HfO$_2$(001) (monoclinic, fluorinated, bridging F: 7.6 nm⁻²), F atom (bonded to 2 Hf of the surface) of reacted NF3 (split into NO (with O from the slab, with no bond to the surface) and 3 × F (on Hf)), coverage = 0.95/nm2
functional: r²SCAN+rVV10
remark: one of several forms of this termination; the surface is metastable, as it has a lower form; other products may be lower
shortest F–Hf bond length to the surface: 2.05 Å
longest F–Hf bond length to the surface: 2.12 Å
Δz above the uppermost heavy atom of the adsorbate-free surface: -0.2 Å